DFT results

At the HSE06 level, tetragonal AgKH$_{2}$ (I$\bar{4}$2d) shows a calculated band-gap energy of 3.22 eV.
According to r2SCAN, hexagonal EuLiF$_{3}$ (P6$_{3}$/m) has a mean atomic volume of 11.3 Å³ per atom.
At the r²SCAN+U level, tetragonal AuPd$_{5}$Eu$_{2}$ (P4/mmm) shows an E(trivalent) − E(divalent) of -0.38 eV per ion and a volume contraction on going from the divalent to the trivalent state of 3.9 %.
At the r2SCAN level, monoclinic Sr$_{3}$N$_{2}$Te (P2$_{1}$/c) shows a magnetization M of 0.00 μB per atom.